Simulation summary

crystal, space group, system, functional, result
tetragonal Ga4Ta2Sc(101), I4/mmm, 4.2 Å thick film, DFT-r2SCAN, mean nearest-neighbour (NN) spacing 2.646 Å; vertical distance between the film's topmost and bottommost nuclei 2.432 Å; closest atom–atom distance 2.530 Å
BiCuCa, -, "(110) surface slab, ≈9 Å thick, Ca → Ba substitution at the outermost Ca sites", DFT-PBEsol, mean nearest-neighbour (NN) spacing 2.783 Å; geometric thickness (center to center of the outermost atoms) 8.095 Å; substituent–host NN distance in the slab 3.100 Å
rhombohedral Al2PtBa2(11-20), R-3m, 4.3 Å thick film, DFT-PBEsol, mean nearest-neighbour (NN) spacing 2.745 Å; vertical distance between the film's topmost and bottommost nuclei 3.229 Å; closest atom–atom distance 2.548 Å
hexagonal GaSc4C2Sb(11-20), P-6m2, 5.0 Å thick film, DFT-r2SCAN, mean nearest-neighbour (NN) spacing 2.311 Å; vertical distance between the film's topmost and bottommost nuclei 4.059 Å; closest atom–atom distance 2.104 Å